* diamond-cubic Ge (Fd-3m), As on Ge's site next to interstitial H, at the measured lattice, charge 0, atom: Ge with 1 H at 1.60 Å, 3 Ge at 2.42 Å and 1 As at 3.05 Å, 1.6 Å from the defect: PBEsol ΔSCF on r²SCAN geometries (remark: such values missed their lab check; one k-point can split like atoms by about 0.3 eV) change in germanium 2p binding energy from its perfect-crystal value -0.23 eV